the reaction Ru(acac)2(CO)2* → Ru(CH3C(O)CHC(CH2)O)(acac)(CO)2* + H* on Ru(0001) precovered with 15.7 Zn per nm² (1.59 nm² cell, acac: acetylacetonate) was studied in harmonic transition-state theory on optB88-vdW//rev-vdW-DF2 (remark: the same calculation in rev-vdW-DF2 missed its lab check on clean surfaces' barriers; may be too fast, as any rise to the separated fragments isn't counted), where its log10(k_f/s⁻¹) at 200 °C equals -2.8, its log10(k_f/s⁻¹) at 300 °C equals -0.2, its log10(k_f/s⁻¹) at 400 °C equals 1.6 and its base-10 logarithm of the reactive sticking coefficient at 300 °C equals -13.2.
Within harmonic transition-state theory on RPBE//rev-vdW-DF2, CH3CH2I(a) → CH3CHI(a) + H(a) on Ir(111) precovered with 1.9 hexafluoroacetylacetonato ligands/nm² (1.61 nm² cell, hfac: hexafluoroacetylacetonate) (remark: the reactant is unbound in this method, so this means little) is found to have a log10(k_f/s⁻¹) at 200 °C of 2.2, a log10(k_f/s⁻¹) at 300 °C of 3.9 and a log10(k_f/s⁻¹) at 400 °C of 5.1.
Within harmonic transition-state theory on RPBE//rev-vdW-DF2, the reaction RhO(EtCp)* → Rh(EtCp)* + O* on Rh(100) (remark: a bond is so stretched that an adsorbate may be little more than its pieces) is found to have a log10(k_f/s⁻¹) at 200 °C of 7.8, a log10(k_f/s⁻¹) at 300 °C of 8.6 and a log10(k_f/s⁻¹) at 400 °C of 9.2.
Within harmonic transition-state theory on r²SCAN+rVV10//rev-vdW-DF2, the reaction Mo((CH3)3CN)2Cl2* + Si* → Mo((CH3)3CN)2Cl* + SiCl* on Mo(110) precovered with 11.4 Si per nm² (1.75 nm² surface supercell) (remark: the same calculation in rev-vdW-DF2 missed its lab check on clean surfaces' barriers; the surface itself rearranges; an adsorbed state may be short-lived; may be too fast, as any rise to the separated fragments isn't counted) is found to have a log10 of the forward reaction rate per site in s⁻¹ at unit coverages and 200 °C of 6.2, a log10 of the forward reaction rate per site in s⁻¹ at unit coverages and 300 °C of 7.3 and a log10 of the forward reaction rate per site in s⁻¹ at unit coverages and 400 °C of 8.1.
the reaction Ni(dmap)2* → Ni(CH3N(CH3)CH2C(CH3)O)(dmap)* + H* on Al/Ni-terminated NiAl(110) precovered with 2.4 CH3 per nm² (1.64 nm² cell, dmap: 1-dimethylamino-2-propoxide) was studied in harmonic transition-state theory on rev-vdW-DF2 (remark: this method missed its lab check on clean surfaces' barriers; may be too fast, as any rise to the separated fragments isn't counted), where its log10(k_f/s⁻¹) at 200 °C equals 0.8, its log10(k_f/s⁻¹) at 300 °C equals 2.9 and its log10(k_f/s⁻¹) at 400 °C equals 4.4.
the reaction Al(iPr-amd)Cl2* → Al(iPr-amd)Cl* + Cl* on Al/Cu-terminated θ-CuAl2(101) (iPr-amd: N,N'-diisopropylacetamidinate) was studied in harmonic transition-state theory on rev-vdW-DF2 (remark: this method missed its lab check on barriers), where its log10(k_f/s⁻¹) at 200 °C equals 11.9, its log10(k_f/s⁻¹) at 300 °C equals 12.1, its log10(k_f/s⁻¹) at 400 °C equals 12.2, its log10 of the reverse rate constant in s⁻¹ at 300 °C, per site at unit coverages equals 8.9 and its base-10 logarithm of the reactive sticking coefficient at 300 °C equals 0.0.
Within harmonic transition-state theory on RPBE//rev-vdW-DF2, the reaction Ti(CH3CH(CH3)O)4* → Ti(CH3CH(CH3)O)3* + CH3CH(CH3)O* on Si-terminated C54-TiSi2(111) precovered with 8.8 Si per nm² (1.82 nm² surface supercell) (remark: the search may have missed a lower arrangement of the layer; the path may rise further; only an estimate, as no saddle converged; may be too fast, as any rise to the separated fragments isn't counted; the reactant is unbound in this method, so this means little) is found to have a log10(k_f/s⁻¹) at 200 °C of 10.1, a log10(k_f/s⁻¹) at 300 °C of 10.5 and a log10(k_f/s⁻¹) at 400 °C of 10.8.
the reaction Al(N(CH3)2)3F* → Al(N(CH3)2)3* + F* on Al/Ru-terminated RuAl(110) was studied in harmonic transition-state theory on r²SCAN+rVV10//rev-vdW-DF2 (remark: the same calculation in rev-vdW-DF2 missed its lab check on barriers; a much lower path may exist; the slab's lower magnetic state isn't used), where its log10(k_f/s⁻¹) at 200 °C equals 1.9, its log10(k_f/s⁻¹) at 300 °C equals 4.1, its log10(k_f/s⁻¹) at 400 °C equals 5.6 and its log10 of the reverse rate constant in s⁻¹ at 300 °C, per site at unit coverages equals 6.9.